DFT results

LiCuPdCl6 in P42nm by r2SCAN => net magnetic moment μ 0.0 μB per atom